formula & symmetry & theory & anisotropic Eliashberg T_c [K] \\
\hline
TiMn2 & P63/mmc & anisotropic Eliashberg theory in PBEsol & 12.2 \\
Th-Co-Sn compound ThCoSn & #189 & anisotropic Eliashberg theory in PBEsol & 0.0 \\
titanium molybdenum carbide (Ti2MoC3) & #62 & anisotropic Eliashberg theory in PBEsol & 9.9 \\